DFT results

According to revPBE, SnSiO4 in F-43m has a lowest q = 0 optical phonon frequency ν_opt (minus sign if imaginary) of -154.2 cm^-1. At the RPBE level, Hf₃N₈Si₃ in R3, no. 146 shows a calculated lowest direct bandgap of 2.829 eV. Measurements on AlN (P63mc) find an electronic permittivity of 4.6. At the GGA-PBE level, B1 AlN shows a mean electronic dielectric constant ε_∞ of 5.184. At the GGA-PBEsol level, Al₃BSb₄ in Pmm2, no. 25 shows a cell volume per atom of 25.2 A^3/atom. According to PW91, CuO₆Pb₂W in I4/m, no. 87 (remark: doubtful: the run may have ended in a false, metastable or unconverged electronic or spin state) has a net spin moment of 0.00 Bohr magnetons per atom. According to SevenNet-0+D3(BJ) (machine-learned potential), BaO₆SrZr₂ in Fm-3m, no. 225 has an E_f of -3.33 eV atom⁻¹. At the r²SCAN level, InLu₂Ni₂ in P4/mbm, no. 127 shows a cell volume per atom of 18.6 A^3/atom. According to GGA-PBEsol, CsSnBr2I in Amm2 (+2% uniaxial strain along [001]) has a lattice parameter along the a axis of 6.178 angstrom, a lattice constant b of 8.035 angstrom, a lattice parameter c of 8.298 angstrom, a density of 4.340 g/cc, an avg. NN distance r_NN of 3.154 angstrom and a min. Cs–1NN distance of 4.017 angstrom. At the r²SCAN level, FeO₆Sr₂Ti in Fm-3m, no. 225 (remark: doubtful: the run may have ended in a false, metastable or unconverged electronic or spin state) shows a cell volume per atom of 11.4 A^3/atom. According to GGA-PBE, P₂Rh₂Sr in I4/mmm, no. 139 (cell parameters taken from BaRh₂P₂) has an avg. NN distance r_NN of 2.575 angstrom and an average of the 20 shortest interatomic distances from the Sr site of 3.640 angstrom. At the SevenNet-l3i5 (machine-learned potential) level, CoNi₄PdPt₂ in Pmmm, no. 47 shows an E_f of -0.07 eV atom⁻¹. According to GGA-PBE, TaVW₂ in P2/m, no. 10 has a N(E) within ~0.2 eV of E_F of 0.830 states/eV per atom, a G_VRH of 74.89 GPa, a Young's modulus (Voigt–Reuss–Hill average) of 203.8 GPa, a VRH Poisson's ratio of 0.361, a longitudinal acoustic velocity (polycrystalline average) of 4.691 km s⁻¹ and a transverse sound velocity v_t of the polycrystalline aggregate of 2.190 km s⁻¹.